Within r2SCAN, tetragonal Fe3B [I-4] is found to have a maximum local magnetic moment of 2.65 μ_B, a magnetization of 2.16 T and a lowest energy among non-FM spin configurations, referenced to FM of 126 meV per magnetic atom. When it is measured, the saturation magnetisation is 1.61 T (tetragonal, 298 K).
orthorhombic KO2 [Cmce] was studied in HSE06+D3 (remark: the magnetic order is undecided), where its maximum local magnetic moment equals 0.31 μ_B and its magnetization equals 0.00 T.